| Formula | System | Method | Remark | Enthalpy relative to the bcc structure [meV/atom] |
|---|---|---|---|---|
| hcp manganese | at 6 gigapascals | WC | doubtful: it includes the strain energy of another functional's geometry | -116.1 |